Computed values

1. V5GaC2 in Immm: DFT-r2SCAN mean imaginary part of the interband dielectric function from 800 to 2500 nm 45
2. Nb2Ru3Pd3 in Pmmm: DFT-r2SCAN resistivity–mean free path product along the worst axis 17.8 ×10⁻¹⁶ Ω m²
3. tetragonal uranium plutonium sulfide UPu₄S₁₀ in No. 87: DFT-r2SCAN average U Bader charge 2.20 e, average Pu Bader charge 1.97 e, average S Bader charge -1.01 e
4. La2MgNi4Sb3 in P-4m2: DFT-r2SCAN density of states at the Fermi level 0.56 per eV per atom
5. tetragonal lanthanum iridium germanide La₅Ir₂Ge in No. 140: DFT-r2SCAN Ge 4s electron count per atom (filled states) 1.4, centroid of the occupied Ge 4s PDOS (EF = 0) -7.89 eV, Ge 4p electron count per atom (filled states) 3.1, centroid of the occupied Ge 4p PDOS (EF = 0) -1.65 eV
6. cubic C₆CrCs₂FeN₆ in No. 225: DFT-HSE06 theoretical direct band gap 1.86 eV
7. V-phase Ni₄Si₇Ti₄: DFT-r2SCAN imaginary part of the dielectric constant due to interband transitions at 0.5 eV 62, imaginary part of the dielectric constant due to interband transitions at 0.75 eV 45, imaginary part of the dielectric constant due to interband transitions at 1 eV 32, imaginary part of the dielectric constant due to interband transitions at 1.25 eV 27, imaginary part of the dielectric constant due to interband transitions at 1.5 eV 24, imaginary part of the dielectric constant due to interband transitions at 2 eV 20
8. SrAg in Cmcm: DFT-r2SCAN imaginary part of the dielectric constant due to interband transitions at 3 eV 3.3, imaginary part of the dielectric constant due to interband transitions at 5 eV 2.4